Simulation summary

We ran RPA, on RPBE's structures on the (111) surface plane of TmNiC₂ (#38) and found that its adsorption energy of CO in the RPA is -1.35 eV.
When the Hᵢ defect in ordered GeTe₀.₅Se₀.₅ (#6) is calculated with a hydrogen-like model (on r²SCAN+rVV10's band mass) (remark: a hydrogen-like estimate), the defect's deepest level, from the nearer band edge is 0.00 eV and the defect's acceptor level, above the valence-band top is 0.00 eV.
When YHfSn (P4/nmm) is calculated with r2SCAN meta-GGA, the volume is 25.8 Å³ per atom.
When the (0001) surface plane of Li₃Ca₂ (#166) is calculated with RPBE, the adsorption energy of N by RPBE is -1.29 eV.